Calculated properties

Cd3Zn3S4Se2 (C2), (100) slab, 6.0 Å film by r²SCAN => EA 3.71 eV
NaCuF3 (Pnma), (001) surface, 5.4 Å film by r2SCAN+D4 => E_surf 0.44 J m-2
CrFeSi (F-43m), (110) slab, 5.6 Å film by MS2 (remark: doubtful) => maximum local spin moment 2.664 μ_B
KCuSi2 (P4/mmm) by v2-sregTM => hole conductivity effective mass (directional harmonic mean) 0.642 m0
La3ScSn12 (P4/mmm), neutral carbon at an interstitial site (C_i), 32-atom cell by v2-sregTM => average DOS within approximately ±0.4 eV of the Fermi level 0.545 states/eV per atom
InGa3P3As (Cm), silicon-on-phosphorus substitution (Si_P) (site 2 of 4), 1 in 12 by r2SCAN+SOC (remark: doubtful: it includes the strain energy of another functional's geometry) => substitution energy 1.88 eV
TiCrC (R3m), neutral chromium monovacancy (V_Cr), 36-atom cell by r²SCAN => average DOS within approximately ±0.4 eV of the Fermi level 0.751 states/eV per atom
TiVO3 (P21/m), (110) slab, 9.8 Å film by r²SCAN (remark: doubtful) => magnetic moment per atom 0.30 μB per atom
MgAg2Cu (Fm-3m), (110) slab, 6.7 Å film by HSE12s (remark: doubtful: it includes the strain energy of another functional's geometry) => E_surf 0.90 J m-2
Co4Se4BrCl3 (P1) by rev-vdW-DF2 (remark: doubtful: it includes the strain energy of another functional's geometry) => ΔE_mix vs. C2/m CoSeBr and C2/m CoSeCl 1.854 meV atom⁻¹
Hf2NbAl (P4/mmm), neutral aluminum monovacancy (V_Al), 32-atom cell by HSE => average DOS within approximately ±0.4 eV of the Fermi level 0.737 states/eV per atom
IrPt4Pd3 (C2/m), neutral palladium monovacancy (V_Pd) (next to 4 Pd and 8 Pt), 32-atom cell, from the pure elements by HSE (remark: doubtful: it includes the strain energy of another functional's geometry) => defect formation energy 1.14 eV
Ti2CoCuAl4 (R-3m), neutral copper antisite on the titanium site (Cu_Ti), 32-atom cell, from the pure elements by rev-vdW-DF2 (remark: doubtful: it includes the strain energy of another functional's geometry) => defect formation energy -1.38 eV
La2Lu4IrTe2 (Amm2) by GGA-PBEsol => average DOS within approximately ±0.4 eV of the Fermi level 0.842 states/eV per atom, maximum zone-centre phonon frequency ω_max of the modelled cell 150.4 cm⁻¹
Ti3CoS6 (R-3), (11-20) surface, 11.5 Å film by rev-vdW-DF2 => vacuum work function 5.51 eV
Cd2Zn4S2Te3Se (Cm) by HSE => volume per atom 26.8 Å^3/atom
CeRuSn (C2/m), (001) slab, 4.8 Å film by HSE => calculated band gap 0.00 eV
C15 TaV2, calcium-on-tantalum substitution (Ca_Ta), 1 in 8 by r2SCAN+SOC => substitution energy 4.33 eV
Ga5Al3Se4S4 (P3m1), antimony-on-sulfur substitution (Sb_S) (site 1 of 4), 1 in 12 by r2SCAN+rVV10 (remark: doubtful) => net spin magnetic moment per cell 0.125 μ_B, maximum local spin moment 0.029 μ_B
MnIr3Al2 (P-3m1), (10-10) surface, 3.7 Å film by r²SCAN => magnetic moment per atom 0.69 μB per atom
Mg8Ga (I4/mmm), (001) surface, 4.4 Å film by GGA-PBEsol => vacuum work function 3.55 eV
wurtzite magnesium selenide (P63mc), sodium-on-magnesium substitution (Na_Mg), 1 in 18 by HSE => substitution energy 2.74 eV
Ta4Ga2C (Pbam), (100) slab, 7.2 Å film by GGA-PBEsol => average DOS within approximately ±0.2 eV of the Fermi level 0.667 states/eV per atom
Zn2CdO3 (Cmc21) by r²SCAN => calculated Eg^dir 0.662 eV